compound & system & theory & remark & result \\
\hline
amorphous In-Zn oxide (In:Zn = 5:1) & In atom (neighbours O at 2.15, 2.16, 2.17 and 2.23 Å; nearest metal Zn at 2.95 Å; 1.94 Å from the defect) with the most spin in its sphere at an O vacancy (charge +1; the missing O was bonded to 4 In; nearest metals In at 1.9 Å, In at 2.1 Å, In at 2.4 Å, In at 2.9 Å and In at 3.7 Å) & r²SCAN & a learned potential made the glass; it may ionize in a larger cell; this form is never the stable one in HSE06 & s-like net spin within the atom's PAW radius 0.096 electrons; p-orbital spin population in the atom's PAW sphere 0.059 electrons; d spin density integrated over the atom's PAW sphere 0.006 electrons \\
the gas-phase ion-pair formation e⁻ + NSi2H6 → SiH3NSiH2⁺ + H⁻ + e⁻ & parent molecule: disilylaminyl radical & ωB97M-V//ωB97X-D3(BJ) & not checked against measurements & thermodynamic threshold energy at 0 K 9.77 eV \\
β-Si3N4(0001) with 6.0 NH2 and 6.0 NH per nm² & etch step (*N)2(*NH)Si(NH2) + HF(g) → (*N)(*NH)SiF(NH2) + *NH (HF breaking the Si-N back bond (to *N), with a neighbouring group of the surface as the proton's relay), 1.50 nm² cell & ωB97M-V//r²SCAN+rVV10 with a CCSD(T) cluster correction & r2SCAN+rVV10 missed its lab check on barriers & barrier height measured from the adsorbed state 2.05 eV; TS energy relative to separated reactants 1.47 eV \\
bare rutile SnO2(110) & ordered monolayer of the phosphonic acid C18H39O3P (R-PO(OH)2 → RPO3H* + H*, R = octadecyl, H* on a surface anion), 4.66 molecules per nm², 2 per cell & BEEF-vdW on rev-vdW-DF2 geometries & this kind of calculation missed its lab check; sensitive to the slab's thickness; such changes were mostly too negative; not every molecule is bonded to the surface; protons moved, so the layer isn't quite the equation's product & Φ_coated − Φ_uncoated (step in E_vac at zero band bending) -2.03 eV \\